## tetragonal Ba2SrSnN (P4/mmm, #123)
r2SCAN+rVV10 results
number of electrons in occupied 2p states per N atom: 4.7
mean energy of the filled nitrogen 2p states measured from the Fermi level: -1.31 eV

## monoclinic SrGe3S4 (Pm, #6)
r2SCAN meta-GGA results
V_zz at the Sr nucleus: -5.04 ×10²¹ V/m²
asymmetry parameter η of the Sr EFG tensor: 0.53
absolute value of eQV_zz/h at the strontium nucleus: 37.2 MHz
max. NQR freq. (Sr): 6.06 MHz

## tetragonal CrRh4 (I4/mmm, #139)
r2SCAN meta-GGA results
hyperbolic spectral bandwidth Δ(ħω): 0.00 eV
mean imaginary dielectric constant ε₂ due to interband transitions at wavelengths of 800 to 2500 nm: 99

## triclinic MgTi2O4 (P1, #1)
r2SCAN+U shifted to the HSE06 gap results
refractive index n (λ → ∞): 2.15
optical permittivity ε_opt: 4.63
n(589 nm): 2.50
long-wavelength birefringence: 0.140
optical birefringence at 589 nm: 0.354
direct-transition absorption onset at α = 1 × 10⁴ cm⁻¹: 2.18 eV

## monoclinic CsRb2Tl3Br6 (C2/m, #12)
HSE06 hybrid DFT results
calculated E_g^dir: 4.10 eV
calculated E_g^SOC: 3.77 eV
calculated direct gap E_g,dir with spin-orbit coupling included: 3.88 eV

## SbAs2P (R3m)
r2SCAN+rVV10 results
V_zz at the Sb nucleus: -11.7 ×10²¹ V/m²
asymmetry parameter η of the Sb EFG tensor: 0.00
absolute value of eQV_zz/h at the antimony nucleus: 153 MHz
max. NQR freq. (Sb): 46.0 MHz
V_zz at the P nucleus: -1.71 ×10²¹ V/m²
asymmetry parameter η of the P EFG tensor: 0.00

## orthorhombic Sr2CrO4Cl (Pbcm, #57)
r2SCAN+U results
number of electrons in occupied 3d states per Cr atom: 3.9
centre of gravity of the occupied Cr 3d states with respect to the top of the valence band: -4.91 eV
number of electrons in occupied 3p states per Cl atom: 5.8
centre of gravity of the occupied Cl 3p states with respect to the top of the valence band: -3.04 eV
number of electrons in occupied 2p states per O atom: 5.0
centre of gravity of the occupied O 2p states with respect to the top of the valence band: -3.89 eV

## monoclinic Li3PrPm2Te6 (C2/m, #12)
HSE06 hybrid DFT results
remark: 4f levels left out
calculated energy gap: 1.32 eV